orthorhombic H$_2$TeO$_4$ (metatelluric acid) (No. 19) by MACE-MPA-0+D3(BJ) (machine-learned potential) -> atomic volume 12.1 Å³ per atom
ilmenite-type magnesium metastannate (No. 148), at a pressure of 2.5 GPa by GLLB-SC -> harmonic mean of the directional hole effective masses 2.337 m₀
Ag3Cu3AlSn (Pm), +1.2% biaxial strain in the (001) plane by DFT (r2SCAN) -> DOS within ~0.2 eV of E$_F$ 0.263 states/eV per atom
cubic Pb$_2$SnTiO$_6$ (lead tin titanium oxide) (No. 225), at a pressure of 3 GPa by DFT (r2SCAN) -> electron effective mass 0.30 m₀
FePd3Ni3Al (P-4m2) by DFT-PBEsol -> unit-cell edge length a 3.686 Å, unit cell dimension c 7.388 Å, crystallographic density D$_x$ 9.564 g/cm³, mean nearest-neighbour (NN) spacing 2.576 Å
trigonal Zn$_2$GeO$_3$ (No. 156) by DFT (LDA) -> min. optical phonon freq. at Γ (imag. as negative) -41.02 1/cm
hexagonal ZrSiC$_2$ (No. 186) by DFT (LDA) -> electron effective mass 0.20 m₀
cubic intermetallic LiRhZn$_2$ (No. 225) by WC -> calculated VBM–CBM gap 0.00 eV
LaFe2BiO6 (R32) by CHGNet 0.3.0 (machine-learned potential) -> G$_{Hill}$ 45.20 GPa, VRH-averaged elastic modulus E 121.3 GPa, elastic stiffness constant C$_{11}$ 204.4 GPa, elastic stiffness constant C$_{12}$ 114.5 GPa, elastic stiffness constant C$_{13}$ 84.57 GPa, elastic stiffness constant C$_{33}$ 184.2 GPa
Sr2TiNbO6 (P4/mmm) by DFT-PBE -> atomic volume 12.9 Å³ per atom
tetragonal Cu$_{10}$Hg$_2$Sb$_4$S$_{13}$ (No. 121), biaxially strained by +2% in the (001) plane, cell otherwise fixed by DFT-PBEsol -> mean nearest-neighbour (NN) spacing 2.323 Å, shortest Cu–neighbor distance in the first coordination shell 2.255 Å, largest Cu–ligand distance in the first coordination shell 2.320 Å
211 MAX phase Nb$_2$AlC, -1.5% equibiaxial strain in (0001) by DFT-PBE -> atomic volume 14.4 Å³ per atom